Computed values

| compound | case | method | remark | ¹⁷O C_Q [MHz] |
|---|---|---|---|---|
| amorphous InGaZnO4 of low density (5.24 g/cm³) | O atom (bonded to 1 In, 1 Ga and 1 Zn; 3.45 Å from the defect) at interstitial H (charge +1; as a hydroxyl; nearest metals In at 2.4 Å, In at 2.6 Å, Ga at 2.9 Å, Ga at 3.0 Å and Zn at 3.2 Å) | LAK on r2SCAN geometries | such values missed their lab check; a learned potential made the glass | 4.85 |